Relaxed structures from a DFT study of Pd on Si's site in SiC (P63mc); 4H polytype, on the hexagonal site of Si

They can include metastable forms, forms that only their symmetry keeps from distorting, and reference structures, such as a clean host or a free molecule. Many lattices were held, and may come from another functional. Learned potentials proposed many of the starting structures, and made any amorphous part.

A supercell with the defect (80 C, 1 Pd and 79 Si atoms, charge -1, net moment 3 μB), relaxed in HSE06:
160
Lattice="-6.1558 10.6622 0 7.6948 -2.6655 -10.0772 -12.3116 -5.3311 0" pbc="T T T"
Si -4.62 2.663 -10.063
Si -1.536 2.665 -10.062
Si -3.077 5.333 -10.062
C -6.156 -5.33 -8.19
C -3.076 -5.331 -8.191
C -7.695 -2.666 -8.189
C -4.616 -2.662 -8.191
C -1.538 -2.664 -8.19
C 1.539 -2.663 -8.186
C 4.616 -2.665 -8.191
C -9.235 0 -8.187
C -6.162 0 -8.193
C -3.075 0.004 -8.194
C 0.001 0.001 -8.185
C 3.074 0.002 -8.193
C -10.774 2.666 -8.189
C -7.698 2.661 -8.193
C -4.631 2.658 -8.165
C -1.524 2.66 -8.163
C 1.542 2.665 -8.185
C -6.151 5.333 -8.194
C -3.076 5.347 -8.164
C 0 5.332 -8.187
Si -4.617 -6.22 -7.558
Si -6.156 -3.552 -7.558
Si -3.077 -3.553 -7.559
Si 0 -3.555 -7.559
Si -7.695 -0.889 -7.558
Si -4.617 -0.879 -7.568
Si -1.541 -0.887 -7.558
Si 1.536 -0.889 -7.557
Si 4.61 -0.891 -7.567
Si -9.236 1.778 -7.558
Si -3.078 1.78 -7.555
Si 3.079 1.777 -7.557
Si -7.688 4.438 -7.569
Si -4.615 4.442 -7.556
Si -1.54 4.443 -7.554
Si 1.537 4.443 -7.557
Si -0.003 7.109 -7.558
Si -6.162 1.774 -7.55
Si 0.005 1.775 -7.546
Si -3.079 7.114 -7.547
C -7.711 -6.227 -5.686
C -9.234 -3.555 -5.661
C -6.158 -3.553 -5.668
C -3.078 -3.553 -5.668
C -10.773 -0.888 -5.661
C -7.696 -0.889 -5.662
C -4.618 -0.871 -5.687
C -1.542 -0.888 -5.662
C 1.533 -0.889 -5.662
C -12.314 1.779 -5.661
C -9.236 1.778 -5.662
C -6.161 1.775 -5.658
C -3.076 1.78 -5.659
C 0.004 1.775 -5.652
C -10.774 4.442 -5.668
C -7.681 4.434 -5.687
C -4.615 4.443 -5.66
C -1.537 4.445 -5.657
C -6.158 7.107 -5.663
C -3.082 7.111 -5.655
Si -4.616 -2.652 -5.05
Si -9.223 5.327 -5.05
Si -6.167 -5.336 -5.048
Si -10.77 -2.665 -5.035
Si -7.691 -2.667 -5.035
Si -1.543 -2.666 -5.037
Si -12.31 0.004 -5.037
Si -9.232 0.002 -5.037
Si -6.155 0.001 -5.038
Si -3.08 0.004 -5.038
Si -0.003 -0.001 -5.035
Si 3.075 -0.002 -5.039
Si -10.774 2.672 -5.036
Si -7.694 2.668 -5.038
Si -4.618 2.666 -5.04
Si -1.537 2.668 -5.037
Si -6.154 5.329 -5.039
Si -3.077 5.332 -5.038
Si -4.621 7.997 -5.036
Si -1.543 8 -5.036
C -4.614 -2.479 -3.217
C -12.475 5.236 -3.216
C -9.071 5.24 -3.218
C -9.264 -5.332 -3.15
C -10.774 -2.665 -3.146
C -7.698 -2.666 -3.148
C -12.308 0 -3.148
C -9.235 -0.001 -3.148
C -6.166 0.015 -3.149
C -3.066 0.024 -3.149
C -0.009 0 -3.146
C -13.864 2.641 -3.147
C -7.686 2.65 -3.149
C -10.773 2.664 -3.148
C -4.615 2.665 -3.149
C -1.533 2.674 -3.147
C -6.128 5.331 -3.149
C -3.073 5.324 -3.148
C -7.693 7.998 -3.149
C -4.62 7.995 -3.147
Si -10.784 -4.444 -2.52
Si -7.709 -4.45 -2.522
Si -12.308 -1.772 -2.52
Si -9.231 -1.778 -2.52
Si -6.156 -1.768 -2.52
Si -3.074 -1.762 -2.522
Si -13.852 0.88 -2.52
Si -10.77 0.892 -2.521
Si -7.694 0.889 -2.519
Si -4.617 0.888 -2.522
Si -1.538 0.899 -2.52
Si -12.323 3.546 -2.521
Si -15.392 3.553 -2.523
Si -9.226 3.55 -2.52
Si -6.154 3.555 -2.523
Si -3.077 3.552 -2.521
Pd -10.774 6.22 -2.53
Si -7.679 6.215 -2.521
Si -4.605 6.218 -2.521
Si -6.159 8.884 -2.519
C -10.775 -4.442 -0.623
C -12.309 -1.775 -0.623
C -9.232 -1.777 -0.623
C -6.153 -1.773 -0.622
C -13.85 0.886 -0.623
C -10.77 0.89 -0.623
C -7.693 0.889 -0.621
C -4.616 0.889 -0.624
C -1.538 0.891 -0.623
C -15.391 3.553 -0.626
C -12.315 3.552 -0.622
C -9.228 3.555 -0.623
C -6.155 3.555 -0.624
C -3.077 3.554 -0.624
C -13.854 6.217 -0.623
C -7.689 6.218 -0.621
C -4.613 6.219 -0.622
C -9.232 8.889 -0.623
C -6.156 8.885 -0.622
C -10.771 6.22 -0.435
Si -10.771 -2.666 -0.003
Si -7.689 -2.669 -0.007
Si -12.31 0.001 -0.002
Si -9.233 0 -0.003
Si -6.156 -0.002 -0.002
Si -3.079 -0.003 -0.004
Si -0.002 -0.001 -0.002
Si -13.852 2.666 -0.005
Si -10.771 2.672 -0.007
Si -7.697 2.667 -0.002
Si -4.62 2.665 -0.005
Si -1.538 2.666 -0.002
Si -15.39 5.329 -0.005
Si -6.156 5.331 -0.002
Si -3.077 5.33 -0.001
Si -7.699 7.994 -0.004
Si -4.618 7.996 -0.002

A supercell with the defect (80 C, 1 Pd and 79 Si atoms, charge -1, net moment 1 μB), relaxed in HSE06:
160
Lattice="-6.1558 10.6622 0 7.6948 -2.6655 -10.0772 -12.3116 -5.3311 0" pbc="T T T"
Si 1.539 -2.675 -10.072
Si 4.621 -2.668 -10.074
Si -9.23 -0.001 -10.076
Si -6.151 -0.002 -10.076
Si -0.002 -0.002 -10.075
Si 3.076 -0.005 -10.075
Si -1.545 2.668 -10.072
Si 1.536 2.666 -10.074
Si 4.617 2.663 -10.076
Si 0.002 5.335 -10.073
C -4.636 2.493 -8.262
C -6.323 5.404 -8.269
C -6.161 -5.324 -8.187
C -3.106 -5.332 -8.188
C -7.699 -2.674 -8.185
C -4.617 -2.666 -8.187
C -1.547 -2.656 -8.189
C 1.541 -2.668 -8.183
C 4.633 -2.641 -8.185
C -9.225 -0.002 -8.186
C -6.167 -0.023 -8.187
C -3.072 -0.013 -8.19
C 0.001 0 -8.185
C 3.074 -0.002 -8.185
C -10.772 2.667 -8.188
C -7.701 2.661 -8.19
C -1.537 2.667 -8.184
C 1.54 2.665 -8.184
C 0.032 5.332 -8.185
C -2.909 5.428 -8.246
Si -4.629 -6.218 -7.56
Si -6.156 -3.552 -7.559
Si -3.08 -3.558 -7.559
Si -0.004 -3.557 -7.557
Si -7.696 -0.9 -7.559
Si -4.618 -0.889 -7.56
Si -1.539 -0.89 -7.557
Si 1.536 -0.894 -7.557
Si 4.619 -0.88 -7.558
Si -9.232 1.777 -7.561
Si -6.166 1.762 -7.559
Si -3.081 1.776 -7.557
Si -0.004 1.777 -7.558
Si 3.074 1.772 -7.558
Si -7.713 4.44 -7.561
Pd -4.61 4.435 -7.562
Si 1.55 4.443 -7.558
Si -1.525 4.452 -7.554
Si -3.062 7.115 -7.555
Si 0.002 7.109 -7.559
C -7.696 -6.217 -5.661
C -9.237 -3.556 -5.662
C -6.157 -3.553 -5.663
C -3.08 -3.554 -5.662
C -10.77 -0.889 -5.661
C -7.695 -0.891 -5.662
C -4.618 -0.888 -5.663
C -1.541 -0.888 -5.661
C 1.535 -0.89 -5.661
C -12.311 1.778 -5.662
C -9.233 1.777 -5.666
C -6.156 1.775 -5.661
C -3.082 1.777 -5.662
C -0.004 1.776 -5.662
C -10.776 4.443 -5.663
C -7.698 4.444 -5.661
C -1.534 4.447 -5.656
C -6.159 7.107 -5.66
C -3.075 7.11 -5.658
C -4.606 4.447 -5.465
Si -6.156 -5.33 -5.04
Si -7.696 -2.666 -5.04
Si -4.616 -2.664 -5.04
Si -1.537 -2.667 -5.041
Si -9.232 0.003 -5.043
Si -6.155 0.003 -5.04
Si -3.08 0.006 -5.042
Si -0.002 0 -5.04
Si 3.075 -0.002 -5.041
Si -10.77 2.666 -5.044
Si -7.69 2.669 -5.042
Si -4.616 2.671 -5.021
Si -1.545 2.671 -5.042
Si 1.535 2.665 -5.043
Si -9.232 5.331 -5.04
Si -6.154 5.331 -5.02
Si -3.074 5.333 -5.017
Si 0.001 5.332 -5.039
Si -4.616 7.991 -5.041
Si -1.54 7.996 -5.041
C -9.236 -5.333 -3.152
C -10.777 -2.667 -3.156
C -7.697 -2.666 -3.153
C -4.615 -2.664 -3.152
C -9.231 0.003 -3.156
C -3.078 0.003 -3.152
C -13.849 2.665 -3.153
C -10.768 2.664 -3.156
C -12.312 5.33 -3.153
C -7.693 7.996 -3.152
C -12.307 0.002 -3.147
C -6.155 -0.002 -3.149
C -0.001 0 -3.149
C -4.618 2.649 -3.123
C -7.694 2.665 -3.148
C -1.54 2.667 -3.149
C -9.235 5.332 -3.148
C -6.169 5.339 -3.123
C -3.061 5.341 -3.119
C -4.616 7.995 -3.148
Si -10.772 -4.442 -2.52
Si -7.697 -4.444 -2.523
Si -12.312 -1.775 -2.521
Si -9.239 -1.773 -2.53
Si -6.155 -1.778 -2.518
Si -3.071 -1.772 -2.526
Si -13.843 0.892 -2.507
Si -10.769 0.889 -2.521
Si -7.692 0.889 -2.519
Si -4.616 0.883 -2.508
Si -1.539 0.891 -2.52
Si -12.309 3.548 -2.53
Si -15.387 3.552 -2.52
Si -9.232 3.555 -2.519
Si -6.154 3.555 -2.513
Si -3.079 3.556 -2.515
Si -10.772 6.221 -2.519
Si -7.7 6.224 -2.507
Si -4.615 6.218 -2.513
Si -6.154 8.884 -2.519
C -9.247 -1.77 -0.65
C -10.771 -4.442 -0.625
C -12.314 -1.776 -0.625
C -6.156 -1.779 -0.627
C -13.845 0.888 -0.614
C -10.769 0.888 -0.626
C -7.692 0.887 -0.622
C -4.616 0.882 -0.613
C -1.536 0.891 -0.624
C -12.309 3.537 -0.649
C -15.386 3.552 -0.623
C -9.232 3.555 -0.622
C -6.157 3.553 -0.616
C -3.079 3.552 -0.617
C -13.854 6.216 -0.635
C -10.772 6.219 -0.627
C -7.698 6.223 -0.612
C -4.616 6.22 -0.616
C -9.218 8.893 -0.644
C -6.15 8.886 -0.623
Si -10.773 -2.664 -0.002
Si -7.706 -2.667 -0.017
Si -12.309 0 0.001
Si -9.234 -0.005 -0.004
Si 0.002 0 -0.001
Si -10.774 2.664 -0.004
Si -1.54 2.666 0
Si -15.386 5.331 0
Si -12.316 5.32 -0.019
Si -10.763 8.001 -0.003
